First-principles data

Ba7Ga4Sb9 (Pmmn, no. 59) by r2SCAN+rVV10 -> N_5d(E_F) of Ba in states/(eV·Ba atom) 0.006, N_4s(E_F) of Ga in states/(eV·Ga atom) 0.005, N_4p(E_F) of Ga in states/(eV·Ga atom) 0.019, N_5s(E_F) of Sb in states/(eV·Sb atom) 0.004, N_5p(E_F) of Sb in states/(eV·Sb atom) 0.040
Ce4NbO10 (R-3m, no. 166) by r2SCAN+U -> N_5d(E_F) of Ce in states/(eV·Ce atom) 0.015, N_4f(E_F) of Ce in states/(eV·Ce atom) 1.35, N_4d(E_F) of Nb in states/(eV·Nb atom) 0.15, N_2p(E_F) of O in states/(eV·O atom) 0.014
CoNi2 (C2/c) by r²SCAN -> N_3d(E_F) of Co in states/(eV·Co atom) 0.80, N_3d(E_F) of Ni in states/(eV·Ni atom) 0.77
GaSnSe2 (I4/mcm, no. 140) by r2SCAN+rVV10 -> N_4s(E_F) of Ga in states/(eV·Ga atom) 0.17, N_4p(E_F) of Ga in states/(eV·Ga atom) 0.065, N_5s(E_F) of Sn in states/(eV·Sn atom) 0.063, N_5p(E_F) of Sn in states/(eV·Sn atom) 0.55, N_4p(E_F) of Se in states/(eV·Se atom) 0.094
BaPd2BiSb (P21/m, no. 11) by r2SCAN+rVV10 -> N_5d(E_F) of Ba in states/(eV·Ba atom) 0.44, N_4d(E_F) of Pd in states/(eV·Pd atom) 0.32, N_6s(E_F) of Bi in states/(eV·Bi atom) 0.055, N_6p(E_F) of Bi in states/(eV·Bi atom) 0.47, N_5s(E_F) of Sb in states/(eV·Sb atom) 0.029, N_5p(E_F) of Sb in states/(eV·Sb atom) 0.64
Ba3YFe2O8 (P-3m1, no. 164) by r2SCAN+U -> N_5d(E_F) of Ba in states/(eV·Ba atom) 0.058, N_4d(E_F) of Y in states/(eV·Y atom) 0.035, N_3d(E_F) of Fe in states/(eV·Fe atom) 0.92, N_2p(E_F) of O in states/(eV·O atom) 0.92
ScZrAg (C2/m) by r²SCAN -> N_3d(E_F) of Sc in states/(eV·Sc atom) 0.67, N_4d(E_F) of Zr in states/(eV·Zr atom) 0.62, N_4d(E_F) of Ag in states/(eV·Ag atom) 0.029
YSc2ZrN4 (P2/m, no. 10) by r²SCAN -> N_4d(E_F) of Y in states/(eV·Y atom) 0.16, N_3d(E_F) of Sc in states/(eV·Sc atom) 0.22, N_4d(E_F) of Zr in states/(eV·Zr atom) 0.35, N_2p(E_F) of N in states/(eV·N atom) 0.055
Y4Pt2O (P21/m, no. 11) by r²SCAN -> N_4d(E_F) of Y in states/(eV·Y atom) 0.89, N_5d(E_F) of Pt in states/(eV·Pt atom) 0.12, N_2p(E_F) of O in states/(eV·O atom) 0.040
La3PdZn2 (P4/mmm) by r²SCAN -> N_5d(E_F) of La in states/(eV·La atom) 1.07, N_4f(E_F) of La in states/(eV·La atom) 0.11, N_4d(E_F) of Pd in states/(eV·Pd atom) 0.13, N_3d(E_F) of Zn in states/(eV·Zn atom) 0.019
Ca3In2Ga (P-3m1, no. 164) by r²SCAN -> N_3d(E_F) of Ca in states/(eV·Ca atom) 0.30, N_5s(E_F) of In in states/(eV·In atom) 0.042, N_5p(E_F) of In in states/(eV·In atom) 0.43, N_4s(E_F) of Ga in states/(eV·Ga atom) 0.036, N_4p(E_F) of Ga in states/(eV·Ga atom) 0.56
Mg17RhAl11 (Cm) by r²SCAN -> N_4d(E_F) of Rh in states/(eV·Rh atom) 0.41, N_3p(E_F) of Al in states/(eV·Al atom) 0.30
Sr2MnNi3Ge4 (P-4m2, no. 115) by r²SCAN -> N_4d(E_F) of Sr in states/(eV·Sr atom) 0.34, N_3d(E_F) of Mn in states/(eV·Mn atom) 0.49, N_3d(E_F) of Ni in states/(eV·Ni atom) 0.58, N_4s(E_F) of Ge in states/(eV·Ge atom) 0.032, N_4p(E_F) of Ge in states/(eV·Ge atom) 0.40
TiPt2Zn2 (Cmmm, no. 65) by r²SCAN -> N_3d(E_F) of Ti in states/(eV·Ti atom) 1.12, N_5d(E_F) of Pt in states/(eV·Pt atom) 0.18, N_3d(E_F) of Zn in states/(eV·Zn atom) 0.006
Zr3Ti3Au2 (Pmm2, no. 25) by r²SCAN -> N_4d(E_F) of Zr in states/(eV·Zr atom) 0.85, N_3d(E_F) of Ti in states/(eV·Ti atom) 1.16, N_5d(E_F) of Au in states/(eV·Au atom) 0.11
Ca2PtAu (Amm2, no. 38) by r²SCAN -> N_3d(E_F) of Ca in states/(eV·Ca atom) 0.24, N_5d(E_F) of Pt in states/(eV·Pt atom) 0.11, N_5d(E_F) of Au in states/(eV·Au atom) 0.029
Ba4NiAu (C2/c, no. 15) by r²SCAN -> N_5d(E_F) of Ba in states/(eV·Ba atom) 0.95, N_3d(E_F) of Ni in states/(eV·Ni atom) 0.15, N_5d(E_F) of Au in states/(eV·Au atom) 0.030
ScZr2Cu (P4mm, no. 99) by r²SCAN -> N_3d(E_F) of Sc in states/(eV·Sc atom) 0.84, N_4d(E_F) of Zr in states/(eV·Zr atom) 0.75, N_3d(E_F) of Cu in states/(eV·Cu atom) 0.089
TiCrAl6 (P4/mmm, no. 123) by r²SCAN -> N_3d(E_F) of Ti in states/(eV·Ti atom) 0.88, N_3d(E_F) of Cr in states/(eV·Cr atom) 0.39, N_3p(E_F) of Al in states/(eV·Al atom) 0.12
Cu4CrSe4 (I-42m, no. 121) by r²SCAN -> N_3d(E_F) of Cu in states/(eV·Cu atom) 0.15, N_3d(E_F) of Cr in states/(eV·Cr atom) 1.05, N_4p(E_F) of Se in states/(eV·Se atom) 0.24
In9GaBi2 (P4/mmm) by r²SCAN -> N_5s(E_F) of In in states/(eV·In atom) 0.11, N_5p(E_F) of In in states/(eV·In atom) 0.24, N_4s(E_F) of Ga in states/(eV·Ga atom) 0.047, N_4p(E_F) of Ga in states/(eV·Ga atom) 0.36, N_6s(E_F) of Bi in states/(eV·Bi atom) 0.045, N_6p(E_F) of Bi in states/(eV·Bi atom) 0.46
SrYPt4 (F-43m, no. 216) by r²SCAN -> N_4d(E_F) of Sr in states/(eV·Sr atom) 0.40, N_4d(E_F) of Y in states/(eV·Y atom) 0.67, N_5d(E_F) of Pt in states/(eV·Pt atom) 0.54
SrMg9Au2 (I41/amd, no. 141) by r²SCAN -> N_4d(E_F) of Sr in states/(eV·Sr atom) 1.20, N_5d(E_F) of Au in states/(eV·Au atom) 0.042
Nb2Si (Pnma, no. 62) by r²SCAN -> N_4d(E_F) of Nb in states/(eV·Nb atom) 0.47, N_3p(E_F) of Si in states/(eV·Si atom) 0.062